first transition state in the aqueous oxidation of the Ge-Ge bond of Ge(OH)F2-GeH3 (a cluster model of germanium) by H2O2, 3 further explicit waters, etchant at 1 mol/L, multistep oxidation; at this point: Ge-O forms, Ge-Ge breaks and 2 H transfers by B3LYP-D4/C-PCM -> r(Ge–Ge_leaving) 2.902 angstrom, magnitude of the imaginary vibrational frequency 404 cm-1
the second intermediate in the aqueous cleavage of the Ge-Ge bond of Ge(GeH3)(OH)2-GeH3 (a cluster model of germanium) by F⁻, 6 further explicit waters, etchant at 1 mol/L, associative path; at this point: with the bond broken and a new group on the center by B3LYP-D4/C-PCM -> r(Ge–Ge_leaving) 4.171 angstrom, Ge–F bond distance (new bond) 1.802 angstrom, bond angle between the newly attached and departing groups 117 deg
third transition state in the aqueous cleavage of the Ge-Ge bond of Ge(GeH3)(OH)2-GeH3 (a cluster model of germanium) by water, 4 further explicit waters, in pure water, associative path; at this point: H transfer by B3LYP-D4/C-PCM -> r(Ge–Ge_leaving) 4.475 angstrom, magnitude of the imaginary vibrational frequency 783 cm-1